Task: estimate the DFT (r2SCAN) result for an O atom (bonded to 2 In and 2 Zn; 2.79 Å from the defect) at interstitial H (charge -1; as H on metal; nearest metals Ga at 1.6 Å, Zn at 2.4 Å, Zn at 2.4 Å, Zn at 2.8 Å and In at 3.0 Å) in amorphous InGaZnO4 of low density (5.24 g/cm³) (remark: such values missed their lab check; a learned potential made the glass; usually not the lowest form at this charge).
Answer: nuclear quadrupole coupling constant C_Q of ¹⁷O -1.80 MHz and quadrupolar asymmetry 0.73